cubic AsGa, H–Se defect pair (H_i–Se_As), net spin moment: 0 μB for charge +2, 1 μB for charge +1, metastable defect configuration for charge +1 by DFT-r2SCAN (remark: one charge is never the lowest (negative U); the pair isn't bound at some charges; such barriers missed their lab check, and real ones can be far lower) → classical capture barrier from the configuration-coordinate curves (hole capture at charge +1) 0.11 eV